First-principles data

When cubic Sr2Ge (Fm-3m) is calculated with r2SCAN, the volumetric mass density is 3.69 g/cm3, the E_hull (compound itself excluded from the hull) is 7 meV/atom and the cohesive energy Ec is 3.13 eV atom⁻¹.

We ran r2SCAN on trigonal CaY6Si2S14 (P3) and found that its volumetric mass density is 3.67 g/cm3, its E_hull (compound itself excluded from the hull) is 38 meV/atom and its cohesive energy Ec is 5.32 eV atom⁻¹.

When orthorhombic BaSr2MgO4 (Cmmm) is calculated with r2SCAN, the volumetric mass density is 5.18 g/cm3, the E_hull (compound itself excluded from the hull) is 208 meV/atom and the cohesive energy Ec is 5.05 eV atom⁻¹.

We ran r2SCAN on rhombohedral Mn2AlCr3S8 (R-3m) and found that its volumetric mass density is 3.52 g/cm3, its E_hull (compound itself excluded from the hull) is -2 meV/atom and its cohesive energy Ec is 4.29 eV atom⁻¹.